- Fe3Ni (space group Pm-3n): G₀W₀@PBEsol electron lifetime at 2 eV (G0W0 on PBEsol) 3.0 fs, electron inelastic mean free path at 2 eV (G0W0 on top of PBEsol) 0.8 nm, electron inelastic mean free path at 5 eV (G0W0 on top of PBEsol) 0.8 nm, G0W0/PBEsol hot-hole lifetime at 2 eV 3.2 fs, hole IMFP at 2 eV from PBEsol-based G0W0 0.4 nm, ratio of majority-spin to minority-spin electron inelastic mean free paths at 2 eV (G0W0 on PBEsol) 16.9